With DFT-PBEsol, we obtain for AgCu [R-3m] an average volume per atom of 14.2 Å3/atom.
With PET-OMat-S (machine-learned potential), we obtain for a neutral Pt interstitial in PtSeTe [P3m1] (45-atom cell, from the pure elements) (remark: doubtful: it includes the strain energy of another functional's geometry) a formation energy of 1.25 eV.
Calculations on Ir_Hf[0] in ScHfIrRh [F-43m] (32 atoms per supercell, pure elements as reference) with DFT-PBEsol yield a formation energy of 1.89 eV.
With DFT-r2SCAN, we obtain for Pt_Pd (site 2 of 4) in Pd9Au2Zn [P4/mmm] (substitution level 1/36) a D(E) averaged from about 0.4 eV below to about 0.4 eV above E_F of 0.986 states/eV per atom.
Calculations on CrRu2 [Pnma] with DFT-r2SCAN yield a D(E) averaged from about 0.4 eV below to about 0.4 eV above E_F of 0.828 states/eV per atom.
Calculations on Heusler TiCo2Sn(1 1 0) surface (t_film = 8.5 Å) with DFT (LDA) yield a net magnetization of 0.02 Bohr magnetons per atom.
Calculations on LiMnF4(1 1 0) surface [P21/c] (t_film = 8.5 Å) with DFT-r2SCAN yield an IP of 7.01 eV.
Calculations on TiVGe(0 0 1) surface [I4/mmm] (t_film = 6.9 Å) with DFT-r2SCAN yield a work function of 3.54 eV.
With DFT-HSE06, we obtain for Zr_Cu in Ca2CuO3 [Immm] (Zr doping level: 20%) a D(E) averaged from about 0.4 eV below to about 0.4 eV above E_F of 0.126 states/eV per atom.
Calculations on BaC2(0 1 0) surface [C2/c] (t_film = 7.1 Å) with DFT-r2SCAN (remark: doubtful: the cells may differ in a second way, such as a distortion that only some of them made, so their differences needn't come from the stated change) yield a γ_surf of 0.69 J m⁻².
With DFT-r2SCAN, we obtain for SrMg3La2 [P4/mmm] a lattice parameter a of 4.044 Å, a cell parameter along the c axis of 12.19 Å, a mass density of 3.651 g/cc, an average nearest-neighbour interatomic distance of 3.477 Å and a minimum atomic pair distance r_min of 3.432 Å.
Calculations on Li_i[0] in LiVO2 [I41/amd] (supercell of 32 atoms) with DFT-r2SCAN yield a max. displacement of host atoms of 0.479 Å.
Calculations on Ba3SrS2H4 [Cm] with DFT-PBEsol yield a hole eff. mass (directional harmonic avg.) of 0.586 mₑ, a Voigt–Reuss–Hill shear modulus of 21.44 GPa, a modulus of elasticity (Hill average) of 54.26 GPa, a highest Gamma-point phonon wavenumber of the calculated cell of 807.2 cm-1, an energy relative to the composition-weighted average of Ba2SH2 and Sr2SH2 in their P-3m1 forms of 9.228 meV/atom and a Poisson's ratio (Voigt–Reuss–Hill average) of 0.265.
With mBEEF, we obtain for In substituting for Al in MoCuAl2 [P4/mmm] (25% In) a D(E) averaged from about 0.4 eV below to about 0.4 eV above E_F of 0.414 states/eV per atom, a near-E_F spin polarization of 18.04 %, a net spin magnetic moment per cell of 1.169 μ_B and a maximum site-projected spin moment of 0.517 μ_B.
Calculations on Zn substituting for Fe in FeCo2Ga [Fm-3m] (1 in 8) with DFT-r2SCAN yield a D(E) averaged from about 0.4 eV below to about 0.4 eV above E_F of 0.551 states/eV per atom, a near-E_F spin polarization of -31.73 %, a net spin magnetic moment per cell of 37.88 μ_B and a maximum site-projected spin moment of 2.977 μ_B.
Calculations on Pd_Rh in IrRhNi2 [I-4m2] (substitution level 1/9) with r²SCAN+SOC (remark: doubtful: it includes the strain energy of another functional's geometry) yield a substitution energy of 0.49 eV.